DFT results

Compound & Space group & System & Theory & Remark & Result \\
\hline
amorphous InGaZnO4 & - & Ga atom (bonded to 4 O at 1.80 to 1.91 Å), defect-free, quenched sample 8 & r2SCAN with semicore states & such values missed their lab check; a learned potential made the glass; the sign means little, as η is near 1 & NQCC C_Q for Ga-71 -17.1 MHz \\
alpha-quartz SiO2 & P3221 & As on Si's site next to C on O's site, charge 0, spin 1/2, about C1 symmetry & DD-PBE0 on HSE06 geometries & - & total spin population on the As atoms 0.02 electrons; total spin population on the C atoms 0.75 electrons; total spin population on the O atoms 0.20 electrons; total spin population on the Si atoms 0.04 electrons \\